Calculations on ScAlSi2 (space group P-3m1) with DFT (PBEsol) yield a N(E) within ~0.2 eV of E$_{F}$ of 0.271 states/eV per atom. With DFT (PBEsol), we obtain for RuAl$_{3}$ intermetallic (space group P6$_{3}$/mmc, hexagonal) ((11-20) in-plane biaxial strain of +2%, no out-of-plane cell relaxation) a N(E) within ~0.2 eV of E$_{F}$ of 0.264 states/eV per atom, a strain energy E$_{s}$ of 11.95 meV per atom and a mean in-plane normal stress in the tension-positive convention of 6.106 GPa. With DFT (PBEsol), we obtain for Nb2Fe3Ni (space group R-3m) (spins 120° order) (remark: doubtful) a N(E) within ~0.2 eV of E$_{F}$ of 1.581 states/eV per atom. With hybrid DFT (HSE06), we obtain for AuSb (space group P21/m) a N(E) within ~0.2 eV of E$_{F}$ of 0.371 states/eV per atom and a ⟨v$_{F}$⟩ of 11.52 10⁵ m/s. Calculations on Sc$_{4}$La$_{2}$As$_{2}$S (space group Cm, monoclinic) with hybrid DFT (HSE06) yield a N(E) within ~0.2 eV of E$_{F}$ of 0.588 states/eV per atom. With DFT (PBEsol), we obtain for indium aluminum carbide (InAl$_{2}$C) (space group P6$_{3}$/mmc, hexagonal) (under an applied pressure of 2 GPa) a N(E) within ~0.2 eV of E$_{F}$ of 0.133 states/eV per atom. With hybrid DFT (HSE06), we obtain for SbNiH$_{6}$ (space group R-3, rhombohedral) (under an applied pressure of 3 GPa) a N(E) within ~0.2 eV of E$_{F}$ of 0.142 states/eV per atom. Calculations on scandium gallium antimonide (Sc$_{2}$GaSb) (space group Cmcm, orthorhombic) with DFT (r2SCAN) yield a N(E) within ~0.2 eV of E$_{F}$ of 0.425 states/eV per atom, a Voigt–Reuss–Hill shear modulus of 43.57 GPa, a VRH-averaged elastic modulus E of 108.5 GPa, a Poisson's ratio ν$_{H}$ in the Hill approximation of 0.245, a v$_{L}$ (polycrystal) of 5.021 km/s and a S-wave velocity of the polycrystalline material of 2.918 km/s. Calculations on Ag$_{2}$TeS (space group Cmc2$_{1}$, orthorhombic) with HSEsol yield a N(E) within ~0.2 eV of E$_{F}$ of 0.063 states/eV per atom. With DFT (PBEsol), we obtain for Cu6SiGe (space group Pmm2) a N(E) within ~0.2 eV of E$_{F}$ of 0.270 states/eV per atom. With TM, we obtain for MgAuSb (space group F-43m) (+2% biaxial strain in the (001) plane) a N(E) within ~0.2 eV of E$_{F}$ of 0.172 states/eV per atom, a ⟨v$_{F}$⟩ of 6.510 10⁵ m/s, a strain energy E$_{s}$ of 3.950 meV per atom and a mean in-plane normal stress in the tension-positive convention of 1.492 GPa. Calculations on CrNi6As (space group P4/mmm) (on the lattice of CrNi6Sb) with DFT (r2SCAN) (remark: doubtful) yield a N(E) within ~0.2 eV of E$_{F}$ of 0.894 states/eV per atom and a near-E$_{F}$ spin polarization of 10.53 %. Calculations on NbFeIrNi intermetallic (space group Pmmm, orthorhombic) with DFT (LDA) yield a N(E) within ~0.2 eV of E$_{F}$ of 0.651 states/eV per atom, a ⟨v$_{F}$⟩ of 3.408 10⁵ m/s, a near-E$_{F}$ spin polarization of -43.40 % and a largest single-site spin moment (m$_{max}$) of 1.628 μ_B. Calculations on Nb$_{3}$TeS$_{5}$ (space group P31m, trigonal) (keeping the Zr$_{3}$TeS$_{5}$ lattice) with rev-vdW-DF2 yield a N(E) within ~0.2 eV of E$_{F}$ of 0.844 states/eV per atom. With DFT (r2SCAN), we obtain for TaV$_{2}$ intermetallic (space group Cmmm, orthorhombic) (-0.8% uniaxial strain parallel to [100]) a N(E) within ~0.2 eV of E$_{F}$ of 1.493 states/eV per atom, a strain energy E$_{s}$ of 0.297 meV per atom and a uniaxial stress (tension positive) of -1.063 GPa. Calculations on GeSnS$_{2}$Te$_{2}$ (space group P-3m1, trigonal) (keeping the HfSnS$_{2}$Te$_{2}$ lattice) with rev-vdW-DF2 yield a N(E) within ~0.2 eV of E$_{F}$ of 0.467 states/eV per atom.